tetragonal NaBaAlWO<sub>6</sub> in P4/nmm was studied in r2SCAN meta-GGA, where its formation enthalpy equals -2.78 eV atom⁻¹.

Within r2SCAN meta-GGA, orthorhombic SrNbWO<sub>6</sub> in P2<sub>1</sub>2<sub>1</sub>2<sub>1</sub> is found to have a formation enthalpy of -2.84 eV atom⁻¹.

Within r²SCAN+rVV10, rhombohedral Ag<sub>4</sub>P<sub>3</sub> in R-3 is found to have a formation enthalpy of 0.18 eV atom⁻¹.

Within r2SCAN meta-GGA, In2IrO5 in P2/m is found to have a formation enthalpy of -1.37 eV atom⁻¹.